Calculated properties

Formula	Symmetry	Functional	Result
Sc3As	Cmcm	DFT-r2SCAN	largest sphere-integrated spin magnetic moment 0.33 μB; ΔE (lowest non-altermagnetic order minus lowest altermagnetic order) -11 meV per magnetic atom
Ta4BAs	P4/mcc	DFT-r2SCAN	worst-axis ρ0λ 21.2 ×10⁻¹⁶ Ω m²
CoNiPd14	Amm2	DFT-r2SCAN	enthalpy of formation 0.01 eV per atom
LaIO5	C2/c	DFT-r2SCAN	electron DOS mass mde 0.59 m0; electron effective density of states (Nc) at room temperature 1.1e+19 cm⁻³; energy of the next conduction band above the lowest one 1.76 eV; hole eff. mass 3.6 m0; valence-band density-of-states effective mass 3.7 m0; effective density of states in the valence band at room temperature 1.8e+20 cm⁻³
UMn5P3	Pnma	DFT-r2SCAN	mean net atomic charge of U from Bader analysis 1.46 e; mean net atomic charge of Mn from Bader analysis 0.54 e; mean net atomic charge of P from Bader analysis -1.38 e
CaHg3	P63/mmc	DFT-r2SCAN	mean net atomic charge of Ca from Bader analysis 1.43 e; mean net atomic charge of Hg from Bader analysis -0.48 e
TaMnIrPt	Pmmm	DFT-r2SCAN	magnetisation μ0M 0.56 T; P(EF) -78 %
Mn3Ni	I4/mmm	DFT-r2SCAN	modulus of rigidity 59.7 GPa; Young's modulus 152 GPa; Poisson's ratio σ 0.27; ρ_calc 6.95 g/cc; bulk modulus (K) 110 GPa; A^U 2.6
L21 Ni2MnIn	-	DFT-r2SCAN	volume scaling exponent of the magnetic moment 0.72; bulk modulus (K) 139 GPa
IrPd2Zn5	I4/mmm	DFT-r2SCAN	enthalpy of formation -0.40 eV per atom
CaScNpO6	P-31c	DFT-r2SCAN	enthalpy of formation -3.17 eV per atom
Pd4AgBi	C2/m	DFT-r2SCAN	ε2^inter(0.5 eV) 75; ε2^inter(0.75 eV) 55; ε2^inter(1 eV) 40; ε2^inter(1.25 eV) 35; ε2^inter(1.5 eV) 26; ε2^inter(2 eV) 17